First-principles data

Calculations on the reaction Mo(PhEt)2* → Mo(cyclo[C(CHCH3)CHCHCHCHCH])(PhEt)* + H* on Mo(110) precovered with 9.1 O per nm² (1.75 nm² cell, PhEt: ethylbenzene) with harmonic transition-state theory on RPBE//rev-vdW-DF2 (remark: includes a transfer of charge that depends on the cell, and is probably overstated) yield a log10(kf/s⁻¹) at 200 °C of -7.7, a log10(kf/s⁻¹) at 300 °C of -4.1 and a log10(kf/s⁻¹) at 400 °C of -1.6.
Calculations on H atom transfer from adsorbed CH₃CHCH₂ to the Al-terminated θ-CuAl₂(001) surface, leaving CH₂CHCH₂* with harmonic transition-state theory on r2SCAN+rVV10//rev-vdW-DF2 (remark: the same calculation in rev-vdW-DF2 missed its lab check on barriers) yield a log10(kf/s⁻¹) at 200 °C of -2.5, a log10(kf/s⁻¹) at 300 °C of 0.2, a log10(kf/s⁻¹) at 400 °C of 2.1, a log10 of the site-normalized backward rate constant in s⁻¹ at unit coverages, 300 °C of 2.8 and a reactive sticking coefficient at 300 °C (log10) of -6.2.